Computed values

According to LAK on r2SCAN geometries, a Zn atom (bonded to 4 O; 2.62 Å from the defect) at interstitial H (charge -1; as H on metal; nearest metals Zn at 1.7 Å, In at 1.9 Å, Zn at 2.6 Å, In at 3.2 Å and In at 3.3 Å) in amorphous InGaZnO_x (In/Ga/Zn molar ratio 5/1/3) (remark: such values missed their lab check; a learned potential made the glass; usually not the lowest form at this charge; includes a lasting rearrangement of the glass) has a zinc-67 quadrupolar coupling C_Q of -14.2 MHz.
According to ωB97M-V//r2SCAN+rVV10, AlMe2(OiPr) adsorbed on fluorinated bixbyite Y2O3(111), with 3.1 bridging F per nm² (coverage 0.52 per nm², intact) (remark: not checked against measurements; counts from the monomer, though the vapour can be largely dimers) has an adsorption energy (negative if bound) of -3.46 eV.
At the binary-encounter-Bethe (BEB) theory on G0W0 levels//ωB97X-D3(BJ) level, gaseous AlH2(NiPr2) (name: (diisopropylamido)dihydridoaluminium) (remark: not checked against measurements) shows a Maxwell-averaged electron ionisation rate coefficient ⟨σv⟩ at Te = 2 eV of 6e-16 m³/s, a Maxwell-averaged electron ionisation rate coefficient ⟨σv⟩ at Te = 3 eV of 4.8e-15 m³/s, a Maxwell-averaged electron ionisation rate coefficient ⟨σv⟩ at Te = 5 eV of 3.2e-14 m³/s and a Maxwell-averaged electron ionisation rate coefficient ⟨σv⟩ at Te = 10 eV of 1.7e-13 m³/s.
According to r2SCAN+rVV10, the band of the symmetric Ru-C stretch of C bonded to O and Ru (mixed with the symmetric Ru-C stretch of C bonded to three C and Ru; skeletal bend at C bonded to three C and Ru; one mode per cell) at the reacting site after the step Ru(dmbd)(CO)3 → Ru(dmbd)(CO)2* + CO (dmbd = 2,3-dimethylbutadiene) on hydroxylated α-Al2O3(0001), with 15.3 bridging OH per nm² (1.4 nm² cell) (remark: not checked against measurements; the product may have lower forms) has an IR intensity per cell from the dynamic dipole normal to the surface of 0.1 km/mol.